DFT results

1. CuIn2AsTe2 (space group I-4m2), at 300 K: r2SCAN+rVV10 median MFP of heat-carrying phonons 130 nm, median phonon group velocity (heat-carrying modes) 1.9 km/s, median τ of heat-carrying phonons 63 ps
2. MoMg3N4 (space group C2/m), T = 600 K: DFT-r2SCAN median MFP of heat-carrying phonons 40 nm, median phonon group velocity (heat-carrying modes) 4.2 km/s, median τ of heat-carrying phonons 8.6 ps